DFT-PBE run on IrCoNiSi6 (No. 107), (100) surface, 7.7 Å thick film finished: surface energy = 1.34 J/m2
DFT-PBEsol run on Pd, (001) surface, 9.7 Å thick film finished: surface energy = 1.93 J/m2 [expt.: Pd (fcc, Fm-3m): mean surface energy 2.1 J/m²]